DFT results

With ωB97M-V//ωB97X-D3(BJ), we obtain for the vapor-phase conversion of IrCl(CO)2 into Ir(SiH2Cl)Cl2(CO)2 via SiH2Cl2 oxidative addition (remark: this method missed its lab check on transition metals' reaction enthalpies) a reaction enthalpy at 298 K of -82.1 kJ/mol, a Gibbs energy of reaction at 100 °C and 1 bar of -15.7 kJ/mol, a Gibbs energy of reaction at 200 °C and 1 bar of 2.6 kJ/mol, a Gibbs energy of reaction at 300 °C and 1 bar of 20.9 kJ/mol and a Gibbs energy of reaction at 400 °C and 1 bar of 39.0 kJ/mol.
With CCSD(T)//ωB97X-D3(BJ), we obtain for the gas-phase oxidative addition Ir(EtCp) + HCl → IrH(EtCp)Cl (remark: the same calculation in ωB97M-V missed its lab check on transition metals' reaction enthalpies; strong spin-orbit coupling is left out) a reaction enthalpy at 298 K of -361.5 kJ/mol.
Calculations on the gas-phase reaction SiF4 + H2S → SiF3(SH) + HF with ωB97M(2)//PBE0-D3(BJ) (remark: not checked against measurements) yield a reaction enthalpy at 298 K of 89.8 kJ/mol.
Calculations on the gas-phase reaction InH2(NMe2) → InH + HNMe2 with PBE0-D3(BJ) (remark: not checked against measurements) yield a reaction enthalpy at 298 K of 23.0 kJ/mol and a reaction entropy at 298 K and 1 bar of 141 J/(mol K).
With CCSD(T)//PBE0-D3(BJ), we obtain for the gas-phase reaction Al(OMe)3 → AlH(OMe)2 + HCHO (remark: not checked against measurements) a reaction enthalpy at 298 K of 208.5 kJ/mol.
Calculations on the gas-phase reaction BH2(NiPr2) → BH3 + iPrN=CMe2 with ωB97M-V//PBE0-D3(BJ) (remark: not checked against measurements) yield a reaction enthalpy at 298 K of 230.6 kJ/mol, a Gibbs energy of reaction at 298 K and 1 bar of 178 kJ/mol, a Gibbs energy of reaction at 500 K and 1 bar of 143 kJ/mol and a Gibbs energy of reaction at 700 K and 1 bar of 108 kJ/mol.
With ωB97M(2)//PBE0-D3(BJ), we obtain for the gas-phase reaction ZnCl2 + H2S → ZnCl(SH) + HCl (remark: not checked against measurements) a reaction enthalpy at 298 K of 29.3 kJ/mol.
Calculations on the gas-phase ligand exchange Si(CH3)3(N(CH3)2) + BH3 → SiH(CH3)3 + BH2N(CH3)2 with r2SCAN-D4//ωB97X-D3(BJ) (remark: not checked against measurements) yield a reaction enthalpy at 298 K of -116.2 kJ/mol.